First-principles data

Crystal & Case & Theory & Remark & Result \\
\hline
single gas-phase pair of neutral Si and Cr atoms & spin treatment: unrestricted, state: lowest found & scalar-relativistic r2SCAN & - & total spin squared ⟨S²⟩ at an interatomic distance of 0.15 Å 0.00; total spin squared ⟨S²⟩ at an interatomic distance of 0.2 Å 0.00; total spin squared ⟨S²⟩ at an interatomic distance of 0.25 Å 0.00; total spin squared ⟨S²⟩ at an interatomic distance of 0.3 Å 2.01; total spin squared ⟨S²⟩ at an interatomic distance of 0.35 Å 0.00; total spin squared ⟨S²⟩ at an interatomic distance of 0.4 Å 0.00 \\
interstitial O$_2$ in low-density a-InGaZnO$_4$ (5.24 g/cm³) & 0 charge state, spin-triplet O$_2$ molecule, neither O coordinated to a metal & r²SCAN & a learned potential made the glass & O–O bond distance 1.208 Å; highest harmonic wavenumber of the defect with the host atoms frozen 1584 cm^-1; avg. Bader charge per atom of that O -0.02 e \\
clean Cu(111) surface & reaction Ru(EtCp)2 → C14H17Ru* + H* (by C-H scission; Ru(EtCp)2 = bis(ethylcyclopentadienyl)ruthenium) at a full inhibitor layer of CF3COOH (bound by CF3COOH → C2O2F3* + ½ H2; 6.1 per nm²), less one molecule per cell,, lateral cell area: 1.48 nm² & rev-vdW-DF2//r2SCAN+rVV10 & not checked against measurements & TS energy relative to separated reactants 0.74 eV; ΔE$_{TS}$ = E$_{TS}$(with inhibitor) − E$_{TS}$(without inhibitor), best site on each surface 0.40 eV; reaction energy from the separated reactants to the adsorbed products 0.61 eV \\
clean Mo(110) surface & surface Mo atom (bonded to 10 Mo, and to O of the adsorbate; level with the adsorbate-free surface's top heavy atom; one of 2 alike) beside intact adsorbed acetone, adsorbate coverage of 0.89 per nm² & r2SCAN+rVV10 & - & minimum Mo–Mo bond length 2.63 Å; Mo-Mo bond length (max) 3.18 Å; distance from surface Mo to the bonded O atom of the adsorbate 2.14 Å \\
bare Mo(110) versus 4H-SiC(0001), with one H on each top Si atom & initial uptake of MoO2Cl2 after the inhibitor aniline (100 Pa; a layer with a one-molecule gap in each cell wherever it stays), at 10 Pa precursor & transition-state theory on optB88-vdW//r2SCAN+rVV10 (no better than guessing on published processes) & r2SCAN+rVV10 missed its lab check on sticking probabilities; first steps on ideal surfaces, not a film's selectivity; this approach missed its lab check on selectivity; uptake on Mo(110) may be too high & log10 of the uptake rate on Mo(110) over that on H-terminated SiC (250 °C) 12.9 \\
a free-standing (100) film of 6 cation layers cut from antipolar orthorhombic (Pbca) HfO2 & indexed on a 10.0 × 5.2 × 5.0 Å cell, with 2 × (O added as a peroxide) on each face per 26 Å² cell & r2SCAN+rVV10 & the same calculation in HSE06 missed its lab check; the k-mesh can miss a band edge & ionization energy from the bulk VBM at the surface with the higher vacuum level 9.71 eV; E$_{vac}$ − E$_{VBM}$(bulk) on the side with the lower vacuum level 8.39 eV \\
amorphous SiO2 with 4.1 OH per nm² & etch step (*O)SiF3 + HCl(g) → *OH + SiClF3(g) (HCl breaking the last Si-O back bond; once the site has reacted with 2 HF), at a site where one Si atom starts bonded to F at 1.57, F at 1.57, F at 1.57, O at 1.59 Å, 1.45 nm² cell & RPBE//r2SCAN+rVV10 & not checked against measurements; a better way to the gas may need less; one patch of a glass that a learned potential made; one site of one small amorphous model; the surface is metastable, as it has a lower form & desorption energy (E$_{des}$) of the gas-phase product -0.03 eV \\
Sc-terminated ScSi(010) with one Sc atom in the surface plane replaced by Mo & axes c < a < b & rev-vdW-DF2 & this method missed its lab check on pure metals & E$_{sub}$ (Mo replacing Sc, solid Mo and Sc as references) 1.86 eV \\